First-principles data

compound, functional, remark, standard reduction potential vs SHE [V]
aqueous half-reaction [RuO2(OH)(H2O)2]⁺ + H2O + 2 H⁺ + 2 e⁻ ⇌ [Ru(OH)3(H2O)3]⁺, PBE0-D3(BJ)/SMD//B3LYP-D4 with no outer waters, "the same calculation in ωB97M-V/SMD missed its lab check; the method's mean absolute error on like measurements is 0.38 V; a closed shell was kept, though an open one is lower", 1.25